DFT results

compound  space group  theory  mean distance from Ni to its 2 nearest neighbours [Å]  mean distance from Cu to its 2 nearest neighbours [Å]
NiCu3Ca8  Pm, no. 6  DFT-r2SCAN  2.426  2.450